DFT results

Formula; System; Functional; Result
gaseous TeI2; name: tellurium diiodide; ωB97M-V//ωB97X-D3(BJ); "Te 5p share of the extra electron's orbital in the relaxed anion 80 %; I 5p share of the extra electron's orbital in the relaxed anion 20 %; root-mean-square radius of the extra electron's orbital in the relaxed anion 2.1 Å"
gaseous Te(NH2)2; name: diamidotellurium; ωB97M-V//ωB97X-D3(BJ); "Te 5p share of the extra electron's orbital in the relaxed anion 53 %; N 2p share of the extra electron's orbital in the relaxed anion 38 %; Te 5s share of the extra electron's orbital in the relaxed anion 4 %; share of the extra electron's orbital in the relaxed anion that lies outside the free atoms' occupied shells 4 %; root-mean-square radius of the extra electron's orbital in the relaxed anion 2.1 Å"
gaseous TeCl(OEt); name: chloro(ethoxo)tellurium; ωB97M-V//ωB97X-D3(BJ); "Te 5p share of the extra electron's orbital in the relaxed anion 86 %; Cl 3p share of the extra electron's orbital in the relaxed anion 9 %; root-mean-square radius of the extra electron's orbital in the relaxed anion 1.8 Å"
gaseous Te(NMe2); name: (dimethylamido)tellurium; ωB97M-V//ωB97X-D3(BJ); "Te 5p share of the extra electron's orbital in the relaxed anion 85 %; N 2p share of the extra electron's orbital in the relaxed anion 10 %; root-mean-square radius of the extra electron's orbital in the relaxed anion 1.9 Å"
gaseous Te2; name: ditellurium; ωB97M-V//ωB97X-D3(BJ); "Te 5p share of the extra electron's orbital in the relaxed anion 99 %; root-mean-square radius of the extra electron's orbital in the relaxed anion 2.2 Å"
gaseous TeHCl; name: chlorohydridotellurium; ωB97M-V//ωB97X-D3(BJ); "Te 5p share of the extra electron's orbital in the relaxed anion 67 %; Cl 3p share of the extra electron's orbital in the relaxed anion 29 %; root-mean-square radius of the extra electron's orbital in the relaxed anion 2.1 Å"